First-principles data

| Formula | Symmetry | System | Method | Remark | Electron affinity [eV] |
|---|---|---|---|---|---|
| orthorhombic LaO₃Y | Pnma | (001) surface, slab thickness = 5.8 Å | HISS | - | 1.73 |
| O₄TiZr | - | slab model of the (110) surface, t_film ≈ 7 Å, surface ∥ parent {100}_tet | PBEsol | - | 4.87 |
| Ca₆S₅ | C2/m | (010) surface, slab thickness = 11.9 Å | r2SCAN | - | 2.23 |
| K₂O₄PTl | Imm2 | (100) surface, slab thickness = 5.7 Å | r²SCAN+D4 | - | 0.31 |
| Ca₅Pb₃ | P6₃/mcm | (101̄1) surface, slab thickness = 10.4 Å | r2SCAN | - | 2.77 |
| As₃B₅PSb | R3m | (112̄0) surface, slab thickness = 6.8 Å | r2SCAN | - | 4.72 |
| BeHgS2 | R3m | (11-20) surface, 5.6 Å film | LDA+SOC | - | 4.55 |
| CaLa₂O₆Zr | R3̄ | (112̄0) surface, slab thickness = 8.9 Å | LDA | - | 2.32 |
| HfSr₂Te₄ | Pbam | (100) surface, slab thickness = 8.2 Å | PBEsol | - | 3.52 |
| MgCd2Se3 | P-3m1 | (11-20) surface, 7.9 Å film | HSE06 | - | 4.39 |
| Ag2HgGeSe2Te2 | Fmm2 | (110) surface, 6.1 Å film | PBEsol | doubtful: the cells may differ in a second way, such as a distortion that only some of them made, so their differences needn't come from the stated change | 4.39 |
| TlCdCrCl6 | P312 | (11-20) surface, 13.0 Å film | HSE12 | - | 4.75 |
| α-PbO2-type F₂Mg | - | (010) surface, slab thickness = 11.1 Å | PBEsol | - | 2.12 |
| α-BaCu₂S₂ | - | (001) surface, slab thickness = 10.2 Å | r2SCAN | - | 1.86 |
| Pt₃S₃Se₇V₂ | Cm | ultrathin sheet, thickness of 2 layers | r²SCAN+D3(BJ)-ATM | doubtful | 5.12 |
| AsBaHMg | P4/nmm | (100) surface, slab thickness = 11.0 Å | BEEF-vdW | - | 2.72 |
| CeKSe₄ | P4/nbm | (100) surface, slab thickness = 6.3 Å | PBEsol | - | 3.99 |
| PPdS | P2₁3 | (001) surface, slab thickness = 11.6 Å | LDA | - | 5.33 |
| BaSrCdPBi | Cmc21 | (110) surface, 13.3 Å film | HISS | - | 1.94 |
| AlAs₂Ga₅P₄ | Cm | (010) surface, slab thickness = 17.5 Å | HSE06 | - | 4.03 |
| AsBiS₃ | Pnma | (010) surface, slab thickness = 3.8 Å | PBEsol | - | 3.46 |
| HfRb₄Te₄ | I4̄2m | (110) surface, slab thickness = 20.9 Å | HSE06 | - | 1.66 |
| F₈MgO₂V₂ | - | neutral F vacancy (Vac_F) (site 2 of 3) in a sheet, supercell size: 26 atoms | PBEsol | - | 6.26 |
| Pb₅S₄Se | I4/m | (110) surface, slab thickness = 13.3 Å | HSE12 | - | 3.08 |